First-principles data

With detailed balance with unit sticking on RPBE//rev-vdW-DF2, we obtain for Al(C2H5)Cl2* on Al-terminated D0₂₃ (tI16) ZrAl3(110) (remark: the same calculation in rev-vdW-DF2 missed its lab check on binding energies) a desorption rate constant at 200 °C, log10(k/s⁻¹) of 7.2, a desorption rate constant at 300 °C, log10(k/s⁻¹) of 9.0 and a desorption rate constant at 400 °C, log10(k/s⁻¹) of 10.2.